Simulation summary

Zr3ScC [Pm-3m] by HSE06 => formation energy -0.34 eV per atom
Zr2Hf2O [P-3m1] by mBEEF => formation energy -1.03 eV per atom
TiTaCu2 [P2/m] by SG4 => formation energy 0.19 eV per atom
Sc2C [Fd-3m] by PET-OMAD-S (machine-learned potential) => formation energy -0.50 eV per atom
barium arsenide [P-3m1] by rev-vdW-DF2 => formation energy -1.11 eV per atom
Sn4Sr2TeS5 [C2] by r2SCAN => formation energy -1.03 eV per atom
AlGa3In2P6 [P-4m2] by PET-MAD-S 1.6 (machine-learned potential) => formation energy -0.49 eV per atom
Rb4H4TeSSe2 [Cm] by HSE06 => formation energy -0.74 eV per atom
SnMg4GeO8 [F-43m] by PBEsol => formation energy -2.34 eV per atom
LiLaNBr [R3m] by RPA@r2SCAN (remark: doubtful: it includes the strain energy of another functional's geometry) => formation energy -1.49 eV per atom
RhAsSe [Pca21] by PBEsol => formation energy -0.63 eV per atom
Al3CoSc3Ge2 [P-62m] by optB88-vdW => formation energy -0.77 eV per atom
Rb2CuAuO4 [Amm2] by PBEsol => formation energy -0.92 eV per atom
Ga7PAs6 [I-4m2] by HSE06 => formation energy -0.47 eV per atom
ZrTiPd2Si4 [P4mm] by PBEsol => formation energy -0.68 eV per atom
PdZn3 [Cmcm] by PBEsol => formation energy -0.31 eV per atom
AuAg2Na3F6 [C2/m] by WC (remark: doubtful: it includes the strain energy of another functional's geometry) => formation energy -1.74 eV per atom
CaSr2Sb2 [P-3m1] by PBEsol => formation energy -1.00 eV per atom
NiLaSr2 [P4mm] by r2SCAN+rVV10 => formation energy 0.03 eV per atom
LaPtAs [P63/mmc] by r2SCAN => formation energy -1.48 eV per atom
Cu2ScYTe4 [P2/m] by r2SCAN+D3(BJ)-ATM => formation energy -0.99 eV per atom
Sn3RuSr [I4mm] by AM05 => formation energy -0.35 eV per atom
AlGa2As3 [Cmc21] by r2SCAN => formation energy -0.51 eV per atom
ordered Ba0.5Sr0.5Te [P4/mmm] by PET-MAD-S 1.6 (machine-learned potential) => formation energy -2.10 eV per atom